RhZn$_7$ in Fm$\bar{3}$m, cubic by r2SCAN meta-GGA => absorption of a small sphere in water (400 to 700 nm) 13 μm²/μm³, absorption of a small sphere in water (700 to 1350 nm) 5.0 μm²/μm³
Ti6PtAs2 in P-62m by r2SCAN meta-GGA => absorption of a small sphere in water (400 to 700 nm) 14 μm²/μm³, absorption of a small sphere in water (700 to 1350 nm) 3.8 μm²/μm³
La$_6$RuIr$_2$Au in R3, rhombohedral by r2SCAN meta-GGA => absorption of a small sphere in water (400 to 700 nm) 15 μm²/μm³, absorption of a small sphere in water (700 to 1350 nm) 6.1 μm²/μm³
CaYPd$_2$Al$_4$ in Amm2, orthorhombic by r2SCAN meta-GGA => absorption of a small sphere in water (400 to 700 nm) 19 μm²/μm³, absorption of a small sphere in water (700 to 1350 nm) 6.7 μm²/μm³
Sc2IrGa in P4/mmm by r2SCAN meta-GGA => absorption of a small sphere in water (400 to 700 nm) 15 μm²/μm³, absorption of a small sphere in water (700 to 1350 nm) 4.8 μm²/μm³
YScIrAg in F$\bar{4}$3m, cubic by r2SCAN meta-GGA => absorption of a small sphere in water (400 to 700 nm) 21 μm²/μm³, absorption of a small sphere in water (700 to 1350 nm) 8.9 μm²/μm³
Mg2InSn2 in Cmmm by r2SCAN meta-GGA => absorption of a small sphere in water (400 to 700 nm) 12 μm²/μm³, absorption of a small sphere in water (700 to 1350 nm) 3.7 μm²/μm³
ordered ScAs$_{0.2}$P$_{0.8}$ in I4/m, tetragonal by r2SCAN meta-GGA => absorption of a small sphere in water (400 to 700 nm) 13 μm²/μm³, absorption of a small sphere in water (700 to 1350 nm) 3.9 μm²/μm³